{"compound": "SrLu2O4", "space_group": "Cmcm", "method": "PBEsol, at 300 K with vibrations", "PBEsol volume at 300 K including vibrational effects [Å3/atom]": 14.02}
{"compound": "RhIrO4", "space_group": "P21/c", "method": "PBEsol, at 300 K with vibrations", "PBEsol volume at 300 K including vibrational effects [Å3/atom]": 10.47}